Simulation summary

compound & space group & system & theory & result \\
\hline
NbSe$_2$ (niobium(IV) selenide) & - & two-dimensional crystal, biaxial in-plane strain ε = +2.4% & RPBE & work function 5.51 eV \\
Li$_7$Au$_2$N$_3$ & R-3m & - & r²SCAN & cell volume per atom 11.7 Å³ per atom \\